Relaxed structures from a DFT study of Hf(NMe2)4 adsorbed on bare Au(111)

They can include metastable forms and reference structures, such as a clean host or a free molecule. Learned potentials proposed many of the starting structures, and made any amorphous part.

A slab (Au64C8H24HfN4), relaxed in r2SCAN+rVV10 with the first 32 atoms held:
101
Lattice="11.5975 0 0 -5.7987 10.0437 0 0 0 31" pbc="T T F"
Au 0 1.674 5
Au 2.899 1.674 5
Au 5.799 1.674 5
Au 8.698 1.674 5
Au -1.45 4.185 5
Au 1.45 4.185 5
Au 4.349 4.185 5
Au 7.248 4.185 5
Au -2.899 6.696 5
Au 0 6.696 5
Au 2.899 6.696 5
Au 5.799 6.696 5
Au -4.349 9.207 5
Au -1.45 9.207 5
Au 1.45 9.207 5
Au 4.349 9.207 5
Au 1.45 0.837 7.367
Au 4.349 0.837 7.367
Au 7.248 0.837 7.367
Au 10.148 0.837 7.367
Au 0 3.348 7.367
Au 2.899 3.348 7.367
Au 5.799 3.348 7.367
Au 8.698 3.348 7.367
Au -1.45 5.859 7.367
Au 1.45 5.859 7.367
Au 4.349 5.859 7.367
Au 7.248 5.859 7.367
Au -2.899 8.37 7.367
Au 0 8.37 7.367
Au 2.899 8.37 7.367
Au 5.799 8.37 7.367
Au 5.74 0.03 9.697
Au 8.64 0.032 9.711
Au 11.541 0.037 9.698
Au 2.842 0.068 9.723
Au 7.187 2.542 9.702
Au 10.091 2.544 9.701
Au -0.024 5.037 9.74
Au 5.702 5.036 9.739
Au 8.644 5.063 9.68
Au -1.515 7.567 9.685
Au 1.398 7.559 9.696
Au 4.291 7.56 9.697
Au 7.199 7.56 9.686
Au 1.4 2.563 9.778
Au 4.273 2.562 9.774
Au 2.84 5.024 9.82
Au 7.195 4.239 12.042
Au -0.109 6.783 12.036
Au 5.733 6.774 12.049
Au -4.439 9.24 12.044
Au -0.119 1.7 12.078
Au 5.737 1.688 12.071
Au 8.609 1.715 12.105
Au -1.571 4.236 12.055
Au -2.983 6.749 12.096
Au 2.817 6.794 12.076
Au -1.534 9.247 12.065
Au 1.368 9.261 12.107
Au 4.26 9.261 12.105
Au 2.804 1.722 12.198
Au 1.321 4.249 12.26
Au 4.292 4.236 12.26
H -0.012 6.254 14.545
H -1.683 9.753 14.548
H 5.974 2.669 14.627
H 5.49 6.226 14.56
H -4.091 9.486 14.563
H -1.056 4.092 14.667
H 6.739 4.245 14.717
N 4.626 4.301 14.696
N 1.036 4.427 14.706
H 1.727 6.428 14.745
H 0.656 0.821 14.863
H -0.092 2.641 14.856
Hf 2.789 3.287 14.947
H 3.761 6.23 14.867
N 2.724 1.237 14.999
C -0.148 3.693 15.145
C 5.881 3.659 15.076
C 4.688 5.703 15.102
C 0.868 5.832 15.056
C 1.59 0.353 15.174
H 4.826 1.178 15.217
C 3.955 0.522 15.278
H 0.713 5.946 16.137
H 1.496 0.034 16.223
H 5.954 3.573 16.171
H -0.262 3.762 16.236
H 4.894 5.788 16.177
H 3.934 0.073 16.281
N 2.763 3.394 16.995
H 2.777 5.51 16.974
H 2.691 1.356 17.506
C 2.753 4.675 17.676
C 2.707 2.334 17.979
H 1.85 4.793 18.296
H 3.618 4.784 18.347
H 1.807 2.421 18.608
H 3.572 2.37 18.659

A slab (Au64C8H24HfN4), relaxed in r2SCAN+rVV10 with the first 32 atoms held:
101
Lattice="11.5975 0 0 -5.7987 10.0437 0 0 0 31" pbc="T T F"
Au 0 1.674 5
Au 2.899 1.674 5
Au 5.799 1.674 5
Au 8.698 1.674 5
Au -1.45 4.185 5
Au 1.45 4.185 5
Au 4.349 4.185 5
Au 7.248 4.185 5
Au -2.899 6.696 5
Au 0 6.696 5
Au 2.899 6.696 5
Au 5.799 6.696 5
Au -4.349 9.207 5
Au -1.45 9.207 5
Au 1.45 9.207 5
Au 4.349 9.207 5
Au 1.45 0.837 7.367
Au 4.349 0.837 7.367
Au 7.248 0.837 7.367
Au 10.148 0.837 7.367
Au 0 3.348 7.367
Au 2.899 3.348 7.367
Au 5.799 3.348 7.367
Au 8.698 3.348 7.367
Au -1.45 5.859 7.367
Au 1.45 5.859 7.367
Au 4.349 5.859 7.367
Au 7.248 5.859 7.367
Au -2.899 8.37 7.367
Au 0 8.37 7.367
Au 2.899 8.37 7.367
Au 5.799 8.37 7.367
Au 2.873 0.016 9.722
Au 8.606 0.013 9.741
Au 11.538 0.038 9.685
Au 1.391 2.537 9.684
Au 4.291 2.544 9.696
Au 7.188 2.542 9.702
Au 10.102 2.541 9.684
Au -0.057 5.096 9.738
Au 2.84 5.063 9.697
Au 5.74 5.056 9.71
Au 8.643 5.057 9.702
Au 4.288 7.568 9.698
Au 7.196 7.564 9.697
Au 5.747 0.017 9.783
Au -1.488 7.569 9.782
Au 1.358 7.588 9.811
Au 8.635 1.752 12.044
Au 1.382 4.2 12.035
Au -4.453 9.261 12.044
Au -0.08 1.721 12.095
Au 2.804 1.733 12.06
Au 5.695 1.77 12.075
Au -1.546 4.209 12.057
Au 4.267 4.242 12.107
Au 7.156 4.24 12.104
Au -3.023 6.729 12.082
Au 2.853 6.731 12.073
Au 5.713 6.741 12.106
Au 4.297 9.258 12.054
Au -1.55 9.258 12.204
Au -0.099 6.719 12.259
Au 1.376 9.292 12.261
H 3.128 1.322 14.531
H 1.006 4.545 14.535
H 6.659 1.48 14.649
H 3.707 9.33 14.572
H -4.062 9.39 14.56
H 8.408 1.36 14.726
H -1.371 4.701 14.692
H 2.025 5.968 14.722
N -0.055 6.36 14.728
N 1.608 9.543 14.705
H -2.165 6.251 14.884
H -3.366 7.806 14.877
H 2.846 7.829 14.872
Hf -0.18 8.448 14.948
C 1.087 5.517 15.049
N -1.995 9.412 14.979
C 7.475 0.906 15.09
C 2.851 8.895 15.111
C 3.78 0.795 15.25
H 4.772 1.24 15.158
C -1.274 5.687 15.17
C -3.318 8.854 15.174
H 1.133 5.317 16.128
H 7.445 1.006 16.185
H -3.634 8.942 16.224
H 3.026 9.026 16.187
H 3.399 1.002 16.26
H -1.268 5.553 16.261
H 1.708 7.314 16.982
N -0.116 8.387 16.997
H -1.899 9.381 17.5
C 0.978 7.723 17.682
C -1.048 8.902 17.976
H 0.615 6.891 18.305
H 1.515 8.413 18.35
H -1.432 8.097 18.622
H -0.569 9.639 18.64

A slab (Au64C8H24HfN4), relaxed in r2SCAN+rVV10 with the first 32 atoms held:
101
Lattice="11.5975 0 0 -5.7987 10.0437 0 0 0 31" pbc="T T F"
Au 0 1.674 5
Au 2.899 1.674 5
Au 5.799 1.674 5
Au 8.698 1.674 5
Au -1.45 4.185 5
Au 1.45 4.185 5
Au 4.349 4.185 5
Au 7.248 4.185 5
Au -2.899 6.696 5
Au 0 6.696 5
Au 2.899 6.696 5
Au 5.799 6.696 5
Au -4.349 9.207 5
Au -1.45 9.207 5
Au 1.45 9.207 5
Au 4.349 9.207 5
Au 1.45 0.837 7.367
Au 4.349 0.837 7.367
Au 7.248 0.837 7.367
Au 10.148 0.837 7.367
Au 0 3.348 7.367
Au 2.899 3.348 7.367
Au 5.799 3.348 7.367
Au 8.698 3.348 7.367
Au -1.45 5.859 7.367
Au 1.45 5.859 7.367
Au 4.349 5.859 7.367
Au 7.248 5.859 7.367
Au -2.899 8.37 7.367
Au 0 8.37 7.367
Au 2.899 8.37 7.367
Au 5.799 8.37 7.367
Au 2.841 0.033 9.697
Au 5.741 0.032 9.711
Au 8.642 0.035 9.697
Au 11.541 0.069 9.723
Au 4.289 2.543 9.701
Au 7.193 2.543 9.701
Au 2.803 5.037 9.739
Au 8.674 5.037 9.74
Au 5.745 5.063 9.68
Au -1.502 7.56 9.695
Au 1.39 7.56 9.698
Au 4.3 7.561 9.685
Au 7.184 7.568 9.685
Au 1.374 2.564 9.775
Au 10.099 2.562 9.778
Au -0.061 5.025 9.82
Au 4.295 4.241 12.041
Au -3.007 6.783 12.037
Au 2.835 6.776 12.048
Au 4.261 9.242 12.045
Au 2.84 1.695 12.072
Au 5.71 1.716 12.105
Au 8.58 1.695 12.076
Au 7.127 4.236 12.055
Au 5.716 6.75 12.095
Au -0.088 6.795 12.076
Au -4.432 9.247 12.063
Au -1.532 9.264 12.108
Au 1.36 9.26 12.105
Au -0.093 1.723 12.198
Au -1.579 4.247 12.26
Au 1.393 4.24 12.26
H 2.479 6.308 14.549
H -4.459 9.817 14.536
H 3.135 2.777 14.639
H -3.014 6.163 14.555
H 4.743 9.444 14.574
H 7.642 3.95 14.654
N 1.71 4.343 14.694
N -1.882 4.387 14.707
H 3.822 4.389 14.728
H 8.674 2.548 14.843
H -1.284 6.417 14.76
H 9.433 0.73 14.892
Hf -0.104 3.288 14.946
H 0.753 6.229 14.852
N -0.116 1.238 14.999
C 8.565 3.595 15.136
C 2.992 3.763 15.084
C 1.704 5.748 15.093
C -2.116 5.78 15.064
C 10.391 0.303 15.188
H 1.99 1.275 15.187
C 1.151 0.581 15.264
H -2.278 5.881 16.145
H 3.063 3.684 16.179
H 8.442 3.654 16.227
H 1.902 5.849 16.168
H 4.528 10.023 16.238
H 1.165 0.137 16.27
N -0.134 3.396 16.995
H -0.201 5.511 16.974
H -0.126 1.356 17.506
C -0.19 4.676 17.676
C -0.146 2.335 17.979
H -1.092 4.759 18.3
H 0.675 4.818 18.342
H -1.046 2.388 18.611
H 0.72 2.403 18.656

A slab (Au64C8H24HfN4), relaxed in r2SCAN+rVV10 with the first 32 atoms held:
101
Lattice="11.5975 0 0 -5.7987 10.0437 0 0 0 31" pbc="T T F"
Au 0 1.674 5
Au 2.899 1.674 5
Au 5.799 1.674 5
Au 8.698 1.674 5
Au -1.45 4.185 5
Au 1.45 4.185 5
Au 4.349 4.185 5
Au 7.248 4.185 5
Au -2.899 6.696 5
Au 0 6.696 5
Au 2.899 6.696 5
Au 5.799 6.696 5
Au -4.349 9.207 5
Au -1.45 9.207 5
Au 1.45 9.207 5
Au 4.349 9.207 5
Au 1.45 0.837 7.367
Au 4.349 0.837 7.367
Au 7.248 0.837 7.367
Au 10.148 0.837 7.367
Au 0 3.348 7.367
Au 2.899 3.348 7.367
Au 5.799 3.348 7.367
Au 8.698 3.348 7.367
Au -1.45 5.859 7.367
Au 1.45 5.859 7.367
Au 4.349 5.859 7.367
Au 7.248 5.859 7.367
Au -2.899 8.37 7.367
Au 0 8.37 7.367
Au 2.899 8.37 7.367
Au 5.799 8.37 7.367
Au 2.844 0.032 9.698
Au 5.762 0.012 9.724
Au 8.621 0.015 9.725
Au 11.539 0.03 9.701
Au 1.394 2.549 9.699
Au 4.278 2.537 9.688
Au 7.193 2.542 9.698
Au 10.105 2.534 9.691
Au -0.055 5.087 9.743
Au 2.834 5.088 9.743
Au 5.742 5.055 9.694
Au 8.64 5.059 9.695
Au -1.477 7.557 9.747
Au 4.256 7.56 9.739
Au 7.194 7.584 9.685
Au 1.388 7.55 9.864
Au 5.707 1.747 12.046
Au -1.562 4.208 12.038
Au 4.288 4.215 12.047
Au 5.743 6.742 12.041
Au -0.078 1.725 12.104
Au 2.805 1.728 12.106
Au 8.617 1.741 12.061
Au 1.364 4.204 12.071
Au 7.161 4.233 12.101
Au -3.021 6.742 12.053
Au -4.434 9.268 12.101
Au -1.564 9.298 12.072
Au 4.29 9.289 12.073
Au 1.357 9.282 12.21
Au -0.13 6.75 12.266
Au 2.84 6.749 12.266
H 3.926 4.658 14.535
H 8.582 1.201 14.551
H 6.194 1.53 14.572
H -1.567 4.834 14.569
N -0.434 6.61 14.704
N 3.16 6.623 14.699
H 5.272 6.581 14.721
H -2.512 7.027 14.664
H 4.581 8.193 14.669
H 0.163 4.579 14.763
H 2.2 4.736 14.844
H -1.491 8.442 14.814
H 5.102 0.193 14.91
Hf 1.356 7.694 14.945
N 1.357 9.747 14.994
C -0.666 5.218 15.07
C 3.152 5.215 15.087
C 4.442 7.198 15.094
C -1.587 7.401 15.13
H 3.467 9.734 15.143
C 6.06 0.629 15.192
C 8.419 0.37 15.258
H 6.005 0.956 16.241
H -0.821 5.122 16.153
H 3.355 5.105 16.16
H 4.517 7.253 16.191
H -1.7 7.363 16.223
H 8.444 0.783 16.276
H 1.261 5.474 16.972
N 1.327 7.589 16.994
H 1.338 9.628 17.504
C 1.278 6.308 17.674
C 1.324 8.65 17.978
H 0.38 6.224 18.306
H 2.148 6.167 18.334
H 0.43 8.597 18.618
H 2.196 8.581 18.646

A slab (Au64C8H24HfN4), relaxed in rev-vdW-DF2 with the first 32 atoms held:
101
Lattice="11.688 0 0 -5.844 10.1221 0 0 0 31.2418" pbc="T T F"
Au 0 1.687 5.039
Au 2.922 1.687 5.039
Au 5.844 1.687 5.039
Au 8.766 1.687 5.039
Au -1.461 4.218 5.039
Au 1.461 4.218 5.039
Au 4.383 4.218 5.039
Au 7.305 4.218 5.039
Au -2.922 6.748 5.039
Au 0 6.748 5.039
Au 2.922 6.748 5.039
Au 5.844 6.748 5.039
Au -4.383 9.279 5.039
Au -1.461 9.279 5.039
Au 1.461 9.279 5.039
Au 4.383 9.279 5.039
Au 1.461 0.844 7.425
Au 4.383 0.844 7.425
Au 7.304 0.844 7.425
Au 10.227 0.844 7.425
Au 0 3.374 7.425
Au 2.922 3.374 7.425
Au 5.844 3.374 7.425
Au 8.766 3.374 7.425
Au -1.461 5.905 7.425
Au 1.461 5.905 7.425
Au 4.383 5.905 7.425
Au 7.304 5.905 7.425
Au -2.922 8.435 7.425
Au 0 8.435 7.425
Au 2.922 8.435 7.425
Au 5.844 8.435 7.425
Au 2.866 0.03 9.772
Au 5.788 0.031 9.787
Au 8.712 0.035 9.774
Au 11.632 0.069 9.799
Au 4.324 2.562 9.776
Au 7.251 2.562 9.776
Au 2.826 5.074 9.816
Au 5.79 5.102 9.755
Au 8.748 5.075 9.817
Au -1.511 7.617 9.773
Au 1.404 7.618 9.773
Au 4.336 7.621 9.762
Au 7.244 7.624 9.761
Au 1.386 2.582 9.85
Au 10.181 2.583 9.855
Au -0.058 5.061 9.898
Au 4.332 4.27 12.136
Au 7.19 4.269 12.141
Au -3.025 6.83 12.134
Au 2.862 6.824 12.137
Au 4.299 9.314 12.144
Au 2.863 1.704 12.162
Au 5.759 1.727 12.197
Au 8.654 1.713 12.168
Au -0.077 6.841 12.17
Au 5.764 6.8 12.188
Au -4.464 9.317 12.152
Au -1.539 9.331 12.199
Au 1.377 9.331 12.198
Au -0.086 1.741 12.299
Au -1.581 4.276 12.373
Au 1.408 4.268 12.373
H 2.741 6.216 14.69
H -2.77 6.345 14.667
H -4.757 9.707 14.667
H 4.489 9.711 14.658
H 2.972 2.61 14.824
H 3.859 4.136 14.819
H 7.696 4.309 14.832
H 8.517 2.747 14.914
N 1.744 4.348 14.853
N -1.87 4.43 14.852
H -1.02 6.382 14.92
H 1 6.34 14.979
H 9.44 1.043 15.137
Hf -0.088 3.309 15.095
N -0.134 1.25 15.16
C 2.964 3.631 15.232
C -1.938 5.849 15.206
C 1.893 5.754 15.234
C 10.347 0.461 15.347
H 1.972 0.995 15.283
C 8.57 3.786 15.268
C 1.041 0.424 15.394
H 3.063 3.589 16.335
H 2.097 5.846 16.318
H -2.116 5.973 16.291
H 10.284 0.069 16.382
H 8.474 3.803 16.372
H -4.824 10.107 16.412
H -0.024 5.545 17.142
N -0.088 3.418 17.156
H -0.16 1.367 17.663
C -0.053 4.701 17.844
C -0.131 2.352 18.14
H -0.944 4.838 18.491
H 0.837 4.785 18.5
H -1.022 2.443 18.794
H 0.756 2.383 18.806

A slab (Au64C8H24HfN4), relaxed in vdW-DF2 with the first 32 atoms held:
101
Lattice="12.3119 0 0 -6.1559 10.6624 0 0 0 32.9096" pbc="T T F"
Au 0 1.777 5.308
Au 3.078 1.777 5.308
Au 6.156 1.777 5.308
Au 9.234 1.777 5.308
Au -1.539 4.443 5.308
Au 1.539 4.443 5.308
Au 4.617 4.443 5.308
Au 7.694 4.443 5.308
Au -3.078 7.109 5.308
Au 0 7.109 5.308
Au 3.078 7.109 5.308
Au 6.156 7.109 5.308
Au -4.617 9.774 5.308
Au -1.539 9.774 5.308
Au 1.539 9.774 5.308
Au 4.617 9.774 5.308
Au 1.539 0.889 7.821
Au 4.617 0.889 7.821
Au 7.694 0.889 7.821
Au 10.773 0.889 7.821
Au 0 3.554 7.821
Au 3.078 3.554 7.821
Au 6.156 3.554 7.821
Au 9.234 3.554 7.821
Au -1.539 6.22 7.821
Au 1.539 6.22 7.821
Au 4.617 6.22 7.821
Au 7.694 6.22 7.821
Au -3.078 8.886 7.821
Au 0 8.886 7.821
Au 3.078 8.886 7.821
Au 6.156 8.886 7.821
Au 3.018 0.03 10.293
Au 6.09 0.03 10.312
Au 9.172 0.029 10.293
Au 12.252 0.069 10.318
Au 4.553 2.699 10.295
Au 7.629 2.696 10.296
Au 2.966 5.344 10.343
Au 9.214 5.341 10.342
Au 6.096 5.373 10.274
Au -1.601 8.023 10.29
Au 1.474 8.022 10.294
Au 4.566 8.021 10.284
Au 7.627 8.026 10.282
Au 1.462 2.716 10.359
Au 10.715 2.713 10.363
Au -0.067 5.335 10.412
Au 3.019 1.801 12.828
Au 9.092 1.783 12.832
Au 4.542 4.503 12.808
Au 7.561 4.497 12.814
Au -3.199 7.182 12.81
Au -0.108 7.211 12.834
Au 3.006 7.185 12.814
Au -4.707 9.817 12.828
Au 4.528 9.808 12.814
Au -0.091 1.838 12.928
Au 6.053 1.821 12.886
Au 6.066 7.163 12.875
Au -1.633 9.827 12.893
Au 1.437 9.821 12.88
Au -1.668 4.459 13.005
Au 1.431 4.49 13.007
H -2.853 6.461 15.527
H 2.587 6.503 15.541
H 4.876 10.431 15.519
H -4.958 10.502 15.534
H 8.29 4.371 15.617
H 3.818 4.456 15.616
H 3.015 2.909 15.825
H 9.137 2.858 15.897
N -1.912 4.577 15.863
N 1.705 4.59 15.874
H -1.132 6.563 15.867
H 0.875 6.556 15.936
H 10.11 1.146 16.118
N -0.09 1.43 16.134
C -2.044 6.027 16.129
H 2.03 1.229 16.232
Hf -0.1 3.51 16.226
C 3.008 3.947 16.156
C 9.114 3.911 16.177
C 1.809 6.039 16.16
C 1.13 0.618 16.307
C 11.027 0.576 16.266
H 3.239 3.982 17.232
H -2.277 6.214 17.188
H 2.068 6.215 17.215
H 1.132 0.121 17.288
H 10.989 0.111 17.263
H 8.886 3.989 17.251
N -0.115 3.608 18.306
H -0.123 5.74 18.291
H -0.116 1.545 18.788
C -0.128 4.908 18.999
C -0.118 2.512 19.287
H -1.023 5.017 19.63
H 0.75 5.024 19.651
H -1.008 2.561 19.934
H 0.763 2.562 19.945

A slab (Au64), relaxed in rev-vdW-DF2 with the first 32 atoms held:
64
Lattice="11.688 0 0 -5.844 10.1221 0 0 0 31.2418" pbc="T T F"
Au 0 1.687 5.039
Au 2.922 1.687 5.039
Au 5.844 1.687 5.039
Au 8.766 1.687 5.039
Au -1.461 4.218 5.039
Au 1.461 4.218 5.039
Au 4.383 4.218 5.039
Au 7.305 4.218 5.039
Au -2.922 6.748 5.039
Au 0 6.748 5.039
Au 2.922 6.748 5.039
Au 5.844 6.748 5.039
Au -4.383 9.279 5.039
Au -1.461 9.279 5.039
Au 1.461 9.279 5.039
Au 4.383 9.279 5.039
Au 1.461 0.844 7.425
Au 4.383 0.844 7.425
Au 7.304 0.844 7.425
Au 10.227 0.844 7.425
Au 0 3.374 7.425
Au 2.922 3.374 7.425
Au 5.844 3.374 7.425
Au 8.766 3.374 7.425
Au -1.461 5.905 7.425
Au 1.461 5.905 7.425
Au 4.383 5.905 7.425
Au 7.304 5.905 7.425
Au -2.922 8.435 7.425
Au 0 8.435 7.425
Au 2.922 8.435 7.425
Au 5.844 8.435 7.425
Au 2.865 0.033 9.794
Au 5.788 0.033 9.795
Au 8.709 0.033 9.795
Au 11.631 0.033 9.795
Au 1.405 2.564 9.795
Au 4.326 2.564 9.795
Au 7.248 2.564 9.795
Au 10.171 2.564 9.795
Au -0.057 5.094 9.795
Au 2.865 5.093 9.795
Au 5.788 5.093 9.795
Au 8.709 5.093 9.795
Au -1.518 7.624 9.795
Au 1.405 7.625 9.795
Au 4.326 7.624 9.795
Au 7.248 7.624 9.795
Au -0.082 1.735 12.198
Au 2.84 1.735 12.198
Au 5.762 1.735 12.199
Au 8.684 1.735 12.199
Au -1.543 4.265 12.199
Au 1.379 4.265 12.199
Au 4.301 4.264 12.198
Au 7.223 4.264 12.199
Au -3.004 6.796 12.199
Au -0.083 6.796 12.199
Au 2.84 6.795 12.198
Au 5.762 6.795 12.199
Au -4.465 9.327 12.198
Au -1.544 9.327 12.198
Au 1.379 9.326 12.199
Au 4.3 9.326 12.198

A slab (Au64), relaxed in vdW-DF2 with the first 32 atoms held:
64
Lattice="12.3119 0 0 -6.1559 10.6624 0 0 0 32.9096" pbc="T T F"
Au 0 1.777 5.308
Au 3.078 1.777 5.308
Au 6.156 1.777 5.308
Au 9.234 1.777 5.308
Au -1.539 4.443 5.308
Au 1.539 4.443 5.308
Au 4.617 4.443 5.308
Au 7.694 4.443 5.308
Au -3.078 7.109 5.308
Au 0 7.109 5.308
Au 3.078 7.109 5.308
Au 6.156 7.109 5.308
Au -4.617 9.774 5.308
Au -1.539 9.774 5.308
Au 1.539 9.774 5.308
Au 4.617 9.774 5.308
Au 1.539 0.889 7.821
Au 4.617 0.889 7.821
Au 7.694 0.889 7.821
Au 10.773 0.889 7.821
Au 0 3.554 7.821
Au 3.078 3.554 7.821
Au 6.156 3.554 7.821
Au 9.234 3.554 7.821
Au -1.539 6.22 7.821
Au 1.539 6.22 7.821
Au 4.617 6.22 7.821
Au 7.694 6.22 7.821
Au -3.078 8.886 7.821
Au 0 8.886 7.821
Au 3.078 8.886 7.821
Au 6.156 8.886 7.821
Au 3.016 0.036 10.31
Au 6.095 0.036 10.311
Au 9.172 0.036 10.311
Au 12.25 0.036 10.311
Au 1.478 2.701 10.311
Au 4.555 2.701 10.311
Au 7.633 2.701 10.311
Au 10.712 2.701 10.311
Au -0.061 5.367 10.311
Au 3.016 5.366 10.311
Au 6.095 5.366 10.311
Au 9.172 5.366 10.311
Au -1.601 8.032 10.311
Au 1.478 8.033 10.311
Au 4.555 8.032 10.311
Au 7.633 8.032 10.311
Au -0.09 1.829 12.852
Au 2.989 1.829 12.852
Au 6.066 1.829 12.853
Au 9.145 1.829 12.853
Au -1.628 4.495 12.853
Au 1.45 4.495 12.853
Au 4.528 4.494 12.852
Au 7.606 4.494 12.853
Au -3.167 7.16 12.853
Au -0.09 7.16 12.853
Au 2.989 7.159 12.852
Au 6.066 7.159 12.853
Au -4.707 9.826 12.852
Au -1.629 9.826 12.852
Au 1.45 9.825 12.853
Au 4.527 9.825 12.852
